First-principles data

compound & symmetry & system & theory & remark & result & measured \\
\hline
V4Pt5Au & P4/mmm & (110) surface, 5.7 Å film & HSE06 & - & average DOS within approximately ±0.2 eV of the Fermi level 0.629 states/eV per atom & - \\
PbSnSe₂ & R3m & 2D sheet, thickness 1 layer & rVV10 & - & energy of cleavage 0.94 J m⁻² & - \\
Zr₆CrN₇ & R-3m & neutral Cr antisite on the Zr site (site 3 of 3), 42-site supercell & PBEsol & doubtful: it relaxed to a cell whose proportions differ from the given one's by over 8% & average DOS within approximately ±0.4 eV of the Fermi level 0.339 states/eV per atom; spin polarization near EF -4.15 %; net magnetic moment of the simulation cell (spin only) 8.394 μB; largest on-site spin moment 2.139 μB & - \\
Ti₂Ir₁₃Rh & Amm2 & dopants far apart & r2SCAN & - & average DOS within approximately ±0.4 eV of the Fermi level 0.724 states/eV per atom; E(pair) − E(isolated defects) 0.077 eV & - \\
Ca₂MgPt₄Ge₃ & C222 & neutral Pt vacancy (site 2 of 3), 30-atom cell, chemical potentials of the pure elements & vdW-DF2 & doubtful: it includes the strain energy of another functional's geometry & energy of formation 0.08 eV & - \\
Mg₃Cd₃Zn₂Se₈ & P-4 & - & r2SCAN & - & lattice constant a 5.944 Å; unit-cell parameter c 11.89 Å & - \\
wurtzite CdS & P63mc & Lu substituting for Cd, 1 in 18 & HSE06 & - & calculated widest DOS gap near the Fermi level EF 2.167 eV; calculated HOMO-LUMO energy gap ΔEHL 0.000 eV & undoped CdS (wurtzite, P63mc): band gap 2.45 eV \\
ScSbO₄ & C2/c & N-on-O substitution (next to 2 Sb and 1 Sc), on 1 of 16 sublattice sites & r2SCAN & - & net magnetic moment of the simulation cell (spin only) 1 μB; largest on-site spin moment 0.708 μB & - \\